Simulation summary

At the DD-RSH-CAM level, Pt incorporated on the Si sublattice in β-silicon nitride (P6<sub>3</sub>/m) shows a lowest stable charge state of -4 e.
According to HSE06, the Ag interstitial in B-tantala (C2/c) (remark: a lower state may be missing; this method missed its lab check) has a lowest stable charge state of 0.00 e.
According to r2SCAN with HSE06 band edges, interstitial Fe in β-Ga2O3 (C2/m) (remark: a lower state may be missing; a further charge may be stable) has a lowest stable charge state of 0.00 e.
At the HSE06 level, Ni on Hf's site in monoclinic HfO2 (P21/c) (remark: a charge may not be stable; this method missed its lab check) shows a lowest stable charge state of -3 e.